{"formula": "Al5Cu2Ba", "sg": "No. 71", "xc": "r2SCAN meta-GGA", "elastic constant C11 [GPa]": 158, "elastic constant C12 [GPa]": 47.7, "elastic constant C13 [GPa]": 31.6, "elastic constant C22 [GPa]": 163, "elastic constant C23 [GPa]": 32.9, "elastic constant C33 [GPa]": 138}
{"formula": "AgCoY2C", "sg": "No. 123", "xc": "r2SCAN meta-GGA", "atomic volume [Å3/atom]": 18.3}
{"formula": "Al4ZnMg", "sg": "No. 36", "xc": "r2SCAN meta-GGA", "L* (CIELAB colour)": 94, "a*": -1, "CIELAB yellow-blue coordinate b*": -2, "CIELAB chroma C*": 2}
{"formula": "Mo3V2Ta", "sg": "No. 123", "xc": "r2SCAN meta-GGA", "real permittivity ε′ at 633 nm": 0.40, "ε_2 at 633 nm": 25}
{"formula": "In5Ti2Zr", "sg": "No. 139", "xc": "r2SCAN meta-GGA", "abs(C_Q) for Ti [MHz]": 19.8, "highest nuclear quadrupole resonance frequency of titanium [MHz]": 4.25}
{"formula": "MoGdBa2O6", "sg": "No. 12", "xc": "HSE06 hybrid DFT", "theoretical smallest direct gap [eV]": 1.26}
{"formula": "K2TlAs", "sg": "P21/m", "xc": "r2SCAN+rVV10", "conduction-band density-of-states effective mass [m_0]": 0.61, "300 K effective density of conduction-band states N_C [cm^-3]": 1.2e+19, "splitting between the lowest and second-lowest conduction bands [eV]": 0.48, "hole effective mass m_h* [m_0]": 0.95, "m_dh* [m_0]": 3.3, "effective DOS N_v (T = 300 K) [cm^-3]": 1.5e+20}
{"formula": "Rb2Cs4SbAs", "sg": "No. 187", "xc": "r2SCAN+rVV10", "ΔE_f [eV atom⁻¹]": -0.50}
{"formula": "Zr2Se", "sg": "Pnnm", "xc": "r2SCAN meta-GGA", "plasma energy [eV]": 2.16, "root-mean-square Fermi velocity [×10⁵ m/s]": 2.41, "ρ_0λ product [×10⁻¹⁶ Ω m²]": 27.3, "minimum plasma frequency [eV]": 1.57, "plasma frequency along the direction where it is highest [eV]": 2.82, "figure of merit ρλ along the optimal transport axis [×10⁻¹⁶ Ω m²]": 16.8}
{"formula": "PdMgSc", "sg": "No. 189", "xc": "r2SCAN meta-GGA", "absorption cross section per unit volume of a small sphere in water from 400 to 700 nm [μm²/μm³]": 26, "absorption cross section per unit volume of a small sphere in water from 700 to 1350 nm [μm²/μm³]": 5.2}
{"formula": "TiCe4O4Te4", "sg": "No. 12", "xc": "r2SCAN meta-GGA", "atomic volume [Å3/atom]": 23.5}
{"formula": "V2Co2PbO8", "sg": "No. 110", "xc": "HSE06 hybrid DFT", "theoretical smallest direct gap [eV]": 3.61, "theoretical fundamental gap including spin–orbit effects [eV]": 3.56}
{"formula": "Pb2CuP2O8", "sg": "No. 12", "xc": "r2SCAN meta-GGA", "effective electron mass in the b direction [m_0]": 5.1, "m_e* at 3° from a [m_0]": 16}
{"formula": "Zn2K3HF6", "sg": "No. 139", "xc": "r2SCAN meta-GGA", "abs(C_Q) for H [MHz]": 0.068, "highest nuclear quadrupole resonance frequency of hydrogen [MHz]": 0.051}
{"formula": "TaCu2LaRa2O8", "sg": "No. 123", "xc": "r2SCAN shifted to the HSE06 gap", "long-wavelength limit of the optical refractive index n_∞": 2.24, "ε_inf": 5.04, "n at 589 nm": 2.39, "static electronic birefringence": 0.292, "optical birefringence at 589 nm": 0.433, "energy at which direct absorption first reaches 1 per micrometre [eV]": 3.05}
{"formula": "CoCs3Cl5", "sg": "No. 140", "xc": "r2SCAN+U+rVV10", "m_h* (ab plane) [m_0]": 3.4, "hole effective mass along [001] [m_0]": 13}
{"formula": "Mg2Ir12Si7", "sg": "P-6", "xc": "r2SCAN meta-GGA", "bare Drude plasma energy [eV]": 1.42, "lowest principal unscreened plasma frequency [eV]": 0.91, "lowest plasmon energy ħω_pl [eV]": 23.92, "solar absorptance of an opaque sample [%]": 46, "visible transmittance T_vis at a film thickness of 10 nm [%]": 23, "bandwidth of hyperbolic dispersion [eV]": 0.00}
{"formula": "K2CsTe6", "sg": "No. 12", "xc": "r2SCAN+rVV10", "density of states at the Fermi level with spin-orbit coupling [per eV per atom]": 0.27}
{"formula": "C14H10S5", "sg": "No. 2", "xc": "r2SCAN+rVV10 shifted to the HSE06 gap", "real part of the refractive index at 589 nm with the electric field 32° off the b axis": 1.71, "index of refraction at 589 nm for light polarized 35° from the c-axis": 2.15, "n (λ = 589 nm, E at 24° to a)": 2.28}
{"formula": "ScYCSe", "sg": "No. 187", "xc": "r2SCAN meta-GGA", "DOS at the Fermi level [per eV per atom]": 0.016}
{"formula": "LaGaI4", "sg": "C2/m", "xc": "r2SCAN+rVV10", "abs(C_Q) for Ga [MHz]": 6.63, "highest nuclear quadrupole resonance frequency of gallium [MHz]": 3.34}
{"formula": "Ba2Pt4BiSb3", "sg": "P-4m2", "xc": "r2SCAN+rVV10", "mean Bader atomic volume of barium [Å^3]": 25.2, "mean Bader atomic volume of platinum [Å^3]": 25.2, "mean Bader atomic volume of bismuth [Å^3]": 23.8, "mean Bader atomic volume of antimony [Å^3]": 23.0}
{"formula": "Sr3AuIn3Ge2", "sg": "P-62m", "xc": "r2SCAN meta-GGA", "remark": "metallic, and in good metals electrons carry most of the heat", "B/G ratio": 1.46, "longitudinal speed of sound [km/s]": 3.80, "transverse sound velocity [km/s]": 2.28, "average acoustic velocity [km/s]": 2.52, "Debye temperature T_D [K]": 253, "κ_L,min [W/(m·K)]": 0.53}
{"formula": "CuIrRhZr", "sg": "No. 47", "xc": "r2SCAN meta-GGA", "copper electric field gradient (V_zz) [×10²¹ V/m²]": -2.34, "electric field gradient asymmetry η at the copper nucleus": 0.01, "abs(C_Q) for Cu [MHz]": 12.4, "highest nuclear quadrupole resonance frequency of copper [MHz]": 6.22}